Calculated properties

Formula; Symmetry; Theory; Lowest plasmon energy ħω_p (highest-conductivity or averaged polarization) [eV]
Ga3NiY2; P3m1; r2SCAN, for the best-conducting or the mean polarisation; 13.92